Simulation summary

When CuHg2GaS4 in I-4 is calculated with PET-OMAD-S (machine-learned potential), the Voigt–Reuss–Hill shear modulus is 21.96 GPa, the Hill Young's modulus E<sub>H</sub> is 59.58 GPa, the stiffness matrix element C11 is 87.46 GPa, the stiffness matrix element C12 is 61.97 GPa, the stiffness matrix element C13 is 60.70 GPa and the stiffness matrix element C33 is 82.46 GPa.

We ran DFT (PBEsol) on Al<sub>4</sub>Sn<sub>2</sub>TeS in No. 82 and found that its Voigt–Reuss–Hill shear modulus is 24.22 GPa, its Hill Young's modulus E<sub>H</sub> is 62.59 GPa, its stiffness matrix element C11 is 70.77 GPa, its stiffness matrix element C12 is 41.77 GPa and its stiffness matrix element C13 is 38.40 GPa.

We ran SevenNet-0 (machine-learned potential) on CsKS<sub>2</sub> (cesium potassium sulfide) in No. 44 and found that its Voigt–Reuss–Hill shear modulus is 5.26 GPa, its Hill Young's modulus E<sub>H</sub> is 14.01 GPa, its Poisson's ratio ν<sub>H</sub> in the Hill approximation is 0.332, its v<sub>L</sub> (polycrystal) is 2.939 km s⁻¹, its shear sound speed (polycrystalline) is 1.474 km s⁻¹ and its Debye temperature from elastic constants is 143.3 K.

When La4Ga2Si5Ge in C2 is calculated with SevenNet-0 (machine-learned potential), the Voigt–Reuss–Hill shear modulus is 20.05 GPa, the Hill Young's modulus E<sub>H</sub> is 55.08 GPa, the frequency of the highest optical mode at Γ in the computed cell is 311.0 cm^-1, the ΔH<sub>mix</sub> relative to La<sub>2</sub>GaSi<sub>3</sub> (Imm2) and La<sub>2</sub>GaGe<sub>3</sub> (Imm2) is 6.905 meV/atom, the Poisson's ratio ν<sub>H</sub> in the Hill approximation is 0.374 and the v<sub>L</sub> (polycrystal) is 4.217 km s⁻¹.

When MgZnSe<sub>2</sub> (magnesium zinc selenide) in No. 31 is calculated with PET-OMat-S+D3(BJ) (machine-learned potential), the Voigt–Reuss–Hill shear modulus is 19.03 GPa, the Hill Young's modulus E<sub>H</sub> is 49.25 GPa, the Poisson's ratio ν<sub>H</sub> in the Hill approximation is 0.294, the v<sub>L</sub> (polycrystal) is 3.932 km s⁻¹, the shear sound speed (polycrystalline) is 2.123 km s⁻¹ and the Debye temperature from elastic constants is 243.4 K.

We ran MACE-MPA-0 (machine-learned potential) on SnGe<sub>2</sub>SiSe<sub>8</sub> in No. 81 and found that its Voigt–Reuss–Hill shear modulus is 10.43 GPa, its Hill Young's modulus E<sub>H</sub> is 25.84 GPa, its stiffness matrix element C11 is 29.18 GPa, its stiffness matrix element C12 is 1.90 GPa, its stiffness matrix element C13 is 15.53 GPa and its stiffness matrix element C33 is 32.34 GPa.

We ran rVV10 on NSe<sub>2</sub>O in No. 2 and found that its Voigt–Reuss–Hill shear modulus is 7.53 GPa, its Hill Young's modulus E<sub>H</sub> is 19.73 GPa and its Poisson's ratio ν<sub>H</sub> in the Hill approximation is 0.309.

We ran SevenNet-0 (machine-learned potential) on intermetallic TiPtNi<sub>2</sub> in No. 63 and found that its Voigt–Reuss–Hill shear modulus is 55.54 GPa, its Hill Young's modulus E<sub>H</sub> is 152.6 GPa, its Poisson's ratio ν<sub>H</sub> in the Hill approximation is 0.374, its v<sub>L</sub> (polycrystal) is 4.880 km s⁻¹, its shear sound speed (polycrystalline) is 2.191 km s⁻¹ and its Debye temperature from elastic constants is 313.5 K.

When BaSr<sub>2</sub>SnO (barium strontium tin oxide) in No. 123 is calculated with PET-OMAD-S (machine-learned potential), the Voigt–Reuss–Hill shear modulus is 31.41 GPa, the Hill Young's modulus E<sub>H</sub> is 75.99 GPa, the frequency of the highest optical mode at Γ in the computed cell is 245.8 cm^-1, the ΔH<sub>mix</sub> relative to Ba<sub>3</sub>SnO (Pm-3m) and Sr<sub>3</sub>SnO (Pm-3m) is 22.64 meV/atom, the Poisson's ratio ν<sub>H</sub> in the Hill approximation is 0.209 and the v<sub>L</sub> (polycrystal) is 4.034 km s⁻¹.

We ran PET-OMat-S (machine-learned potential) on Hf2W3Pt in R-3m and found that its Voigt–Reuss–Hill shear modulus is 80.81 GPa, its Hill Young's modulus E<sub>H</sub> is 215.8 GPa, its stiffness matrix element C11 is 330.1 GPa, its stiffness matrix element C12 is 172.8 GPa, its stiffness matrix element C13 is 151.3 GPa and its stiffness matrix element C33 is 357.2 GPa.

We ran SevenNet-l3i5 (machine-learned potential) on Sr2SiO4 in I4/mmm and found that its Voigt–Reuss–Hill shear modulus is 71.50 GPa, its Hill Young's modulus E<sub>H</sub> is 181.3 GPa, its stiffness matrix element C11 is 190.9 GPa, its stiffness matrix element C12 is 89.66 GPa, its stiffness matrix element C13 is 95.24 GPa and its stiffness matrix element C33 is 238.2 GPa.

We ran PET-MAD-S 1.6 (machine-learned potential) on CaFI in No. 129 and found that its Voigt–Reuss–Hill shear modulus is 15.99 GPa, its Hill Young's modulus E<sub>H</sub> is 38.35 GPa, its stiffness matrix element C11 is 79.48 GPa, its stiffness matrix element C12 is 8.24 GPa, its stiffness matrix element C13 is 7.85 GPa and its stiffness matrix element C33 is 20.52 GPa.

When Sn<sub>4</sub>GeTe<sub>5</sub> in No. 166 is calculated with GAM, the Voigt–Reuss–Hill shear modulus is 23.37 GPa, the Hill Young's modulus E<sub>H</sub> is 55.92 GPa, the stiffness matrix element C11 is 59.85 GPa, the stiffness matrix element C12 is 12.89 GPa and the stiffness matrix element C13 is 19.17 GPa.

We ran DFT (PBEsol) on In4AsPSb2 in I-4 and found that its Voigt–Reuss–Hill shear modulus is 24.26 GPa, its Hill Young's modulus E<sub>H</sub> is 62.81 GPa, its frequency of the highest optical mode at Γ in the computed cell is 298.5 cm^-1, its ΔH<sub>mix</sub> relative to In<sub>2</sub>AsSb (I-42d) and In<sub>2</sub>PSb (I-42d) is 0.734 meV/atom, its Poisson's ratio ν<sub>H</sub> in the Hill approximation is 0.294 and its Vickers hardness H<sub>V</sub> from an empirical formula is 3.664 GPa.

When intermetallic Pt<sub>8</sub>Cu in No. 139 is calculated with EAM (force field), the Voigt–Reuss–Hill shear modulus is 72.41 GPa, the Hill Young's modulus E<sub>H</sub> is 200.0 GPa, the stiffness matrix element C11 is 386.7 GPa, the stiffness matrix element C12 is 205.5 GPa, the stiffness matrix element C13 is 246.4 GPa and the stiffness matrix element C33 is 350.4 GPa.

We ran MACE-MPA-0 (machine-learned potential) on LiZnPO<sub>4</sub> (lithium zinc phosphate) in No. 82 and found that its Voigt–Reuss–Hill shear modulus is 29.65 GPa, its Hill Young's modulus E<sub>H</sub> is 76.81 GPa, its stiffness matrix element C11 is 94.53 GPa, its stiffness matrix element C12 is 38.73 GPa, its stiffness matrix element C13 is 53.05 GPa and its stiffness matrix element C33 is 83.99 GPa.

We ran PET-OMat-S (machine-learned potential) on Na3Li5Te4 in P-43m and found that its Voigt–Reuss–Hill shear modulus is 10.21 GPa, its Hill Young's modulus E<sub>H</sub> is 26.68 GPa, its frequency of the highest optical mode at Γ in the computed cell is 311.6 cm^-1, its ΔH<sub>mix</sub> relative to Li<sub>2</sub>Te (Fm-3m) and Na<sub>2</sub>Te (Fm-3m) is 41.78 meV/atom, its Poisson's ratio ν<sub>H</sub> in the Hill approximation is 0.306 and its v<sub>L</sub> (polycrystal) is 3.405 km s⁻¹.

When AgCuCdGeS<sub>4</sub> in No. 82 is calculated with PET-OMAD-S+D3(BJ) (machine-learned potential), the Voigt–Reuss–Hill shear modulus is 19.66 GPa, the Hill Young's modulus E<sub>H</sub> is 54.39 GPa, the stiffness matrix element C11 is 96.46 GPa, the stiffness matrix element C12 is 73.71 GPa, the stiffness matrix element C13 is 68.70 GPa and the stiffness matrix element C33 is 87.41 GPa.

When intermetallic LaMg<sub>2</sub>Ag<sub>4</sub> in No. 139 is calculated with PET-OMAD-S (machine-learned potential), the Voigt–Reuss–Hill shear modulus is 21.11 GPa, the Hill Young's modulus E<sub>H</sub> is 57.02 GPa, the stiffness matrix element C11 is 99.75 GPa, the stiffness matrix element C12 is 63.92 GPa, the stiffness matrix element C13 is 32.09 GPa and the stiffness matrix element C33 is 116.7 GPa.

We ran PET-MAD-S 1.6 (machine-learned potential) on Al<sub>3</sub>Zn<sub>5</sub>P<sub>4</sub> (aluminum zinc phosphide) in No. 8 (remark: doubtful: it relaxed to a cell whose proportions differ from the given one's by over 8%) and found that its Voigt–Reuss–Hill shear modulus is 23.99 GPa, its Hill Young's modulus E<sub>H</sub> is 64.65 GPa, its frequency of the highest optical mode at Γ in the computed cell is 434.9 cm^-1, its ΔH<sub>mix</sub> relative to Al<sub>2</sub>P (P-3m1) and Zn<sub>2</sub>P (P-3m1) is -1.922 meV/atom, its Poisson's ratio ν<sub>H</sub> in the Hill approximation is 0.348 and its v<sub>L</sub> (polycrystal) is 4.795 km s⁻¹.

We ran vdW-DF3-opt2 on Sr2SCl2 in R-3m and found that its Voigt–Reuss–Hill shear modulus is 12.21 GPa, its Hill Young's modulus E<sub>H</sub> is 31.05 GPa, its stiffness matrix element C11 is 59.41 GPa, its stiffness matrix element C12 is 16.89 GPa and its stiffness matrix element C13 is 12.56 GPa.

We ran SOGGA on Fr2CdH4 in I4/mmm and found that its Voigt–Reuss–Hill shear modulus is 11.46 GPa, its Hill Young's modulus E<sub>H</sub> is 28.20 GPa, its stiffness matrix element C11 is 35.58 GPa, its stiffness matrix element C12 is 12.83 GPa and its stiffness matrix element C13 is 8.26 GPa.

We ran PET-OMat-S+D3(BJ) (machine-learned potential) on BeCdSn<sub>2</sub>As<sub>4</sub> (beryllium cadmium tin arsenide) in No. 82 and found that its Voigt–Reuss–Hill shear modulus is 27.92 GPa, its Hill Young's modulus E<sub>H</sub> is 72.41 GPa, its stiffness matrix element C11 is 81.38 GPa, its stiffness matrix element C12 is 49.00 GPa, its stiffness matrix element C13 is 46.44 GPa and its stiffness matrix element C33 is 87.80 GPa.

When intermetallic IrRhIn<sub>2</sub> in No. 225 is calculated with PET-MAD-S 1.6 (machine-learned potential), the Voigt–Reuss–Hill shear modulus is 44.39 GPa, the Hill Young's modulus E<sub>H</sub> is 121.6 GPa, the stiffness matrix element C11 is 179.4 GPa, the stiffness matrix element C12 is 144.4 GPa, the stiffness matrix element C44 is 81.26 GPa and the Poisson's ratio ν<sub>H</sub> in the Hill approximation is 0.370.

When In<sub>2</sub>Ga<sub>4</sub>Te<sub>3</sub>SSe<sub>2</sub> in No. 8 is calculated with MACE-MPA-0+D3(BJ) (machine-learned potential), the Voigt–Reuss–Hill shear modulus is 9.95 GPa, the Hill Young's modulus E<sub>H</sub> is 25.72 GPa, the frequency of the highest optical mode at Γ in the computed cell is 268.1 cm^-1, the ΔH<sub>mix</sub> relative to InGa<sub>2</sub>Te<sub>2</sub>Se (Cm) and InGa<sub>2</sub>S<sub>2</sub>Se (Cm) is 19.73 meV/atom and the Poisson's ratio ν<sub>H</sub> in the Hill approximation is 0.292.

When intermetallic TiTaAl<sub>2</sub> in No. 65 is calculated with PET-OMAD-S (machine-learned potential), the Voigt–Reuss–Hill shear modulus is 67.43 GPa, the Hill Young's modulus E<sub>H</sub> is 172.6 GPa, the Poisson's ratio ν<sub>H</sub> in the Hill approximation is 0.280, the v<sub>L</sub> (polycrystal) is 5.487 km s⁻¹, the shear sound speed (polycrystalline) is 3.033 km s⁻¹ and the Debye temperature from elastic constants is 399.2 K.

We ran SevenNet-0 (machine-learned potential) on intermetallic Nb<sub>2</sub>TaV<sub>3</sub> in No. 166 and found that its Voigt–Reuss–Hill shear modulus is 39.65 GPa, its Hill Young's modulus E<sub>H</sub> is 111.3 GPa, its frequency of the highest optical mode at Γ in the computed cell is 210.0 cm^-1, its ΔH<sub>mix</sub> relative to NbV<sub>2</sub> (Fd-3m) and NbTa<sub>2</sub> (Fd-3m) is 28.82 meV/atom, its Poisson's ratio ν<sub>H</sub> in the Hill approximation is 0.404 and its v<sub>L</sub> (polycrystal) is 5.259 km s⁻¹.

We ran MACE-MPA-0 (machine-learned potential) on Hf<sub>6</sub>N<sub>2</sub>O in No. 162 and found that its Voigt–Reuss–Hill shear modulus is 98.02 GPa, its Hill Young's modulus E<sub>H</sub> is 253.4 GPa, its stiffness matrix element C11 is 350.9 GPa, its stiffness matrix element C12 is 139.5 GPa, its stiffness matrix element C13 is 134.0 GPa and its stiffness matrix element C33 is 318.7 GPa.

We ran PET-OMat-S (machine-learned potential) on Ti<sub>2</sub>Pd<sub>2</sub>NiCuZn<sub>2</sub> in No. 115 and found that its Voigt–Reuss–Hill shear modulus is 21.22 GPa, its Hill Young's modulus E<sub>H</sub> is 60.65 GPa, its stiffness matrix element C11 is 205.9 GPa, its stiffness matrix element C12 is 78.51 GPa, its stiffness matrix element C13 is 141.0 GPa and its stiffness matrix element C33 is 143.0 GPa.

We ran PET-OMAD-S (machine-learned potential) on PdTeO4 in C2/c and found that its Voigt–Reuss–Hill shear modulus is 21.38 GPa, its Hill Young's modulus E<sub>H</sub> is 53.23 GPa, its Poisson's ratio ν<sub>H</sub> in the Hill approximation is 0.245, its v<sub>L</sub> (polycrystal) is 3.555 km s⁻¹, its shear sound speed (polycrystalline) is 2.066 km s⁻¹ and its Debye temperature from elastic constants is 268.2 K.

When intermetallic AlNiCu<sub>2</sub> in No. 25 is calculated with PET-OMat-S (machine-learned potential), the Voigt–Reuss–Hill shear modulus is 55.43 GPa, the Hill Young's modulus E<sub>H</sub> is 147.9 GPa, the Poisson's ratio ν<sub>H</sub> in the Hill approximation is 0.334, the v<sub>L</sub> (polycrystal) is 5.497 km s⁻¹, the shear sound speed (polycrystalline) is 2.746 km s⁻¹ and the Debye temperature from elastic constants is 400.4 K.

When MgCd<sub>2</sub>ZnTe<sub>4</sub> (magnesium cadmium zinc telluride) in No. 160 is calculated with MACE-MPA-0 (machine-learned potential), the Voigt–Reuss–Hill shear modulus is 13.24 GPa, the Hill Young's modulus E<sub>H</sub> is 35.34 GPa, the stiffness matrix element C11 is 56.58 GPa, the stiffness matrix element C12 is 26.75 GPa, the stiffness matrix element C13 is 22.44 GPa and the stiffness matrix element C33 is 65.38 GPa.